Calculated properties

formula, space group, functional, shear modulus [GPa], Young's modulus [GPa]
ScTiTaMoC4, P-6m2, r2SCAN, 190, 463
Sr2LaY2Se4I2, P-3m1, r²SCAN+rVV10, 17, 44
SrNd3Ti4O12 (strontium neodymium titanium oxide), "Pm, monoclinic", r2SCAN, 84, 219
TiNbO3N, "P21, monoclinic", r2SCAN, 85, 226
LiB (lithium boride), "Fd-3m, cubic", r2SCAN, 36, 99
RbGeI3, "Pna21, orthorhombic", r²SCAN+rVV10, 7, 17
LiZrSe2 (lithium zirconium selenide), "I41/amd, tetragonal", PBEsol, 43, 109
Pb6CdTe7 (lead cadmium telluride), "R-3, rhombohedral", r²SCAN+rVV10, 23, 59
Cu3MoO6 (copper molybdenum oxide), "Ia-3, cubic", r²SCAN+U, 70, 185
PdPtF6, R-3, r2SCAN, 22, 56
Li3MgHf12N16 (lithium magnesium hafnium nitride), "Immm, orthorhombic", r2SCAN, 180, 433
ordered TlIn0.5Ga0.5Te2, "I-42m, tetragonal", r²SCAN+rVV10, 16, 40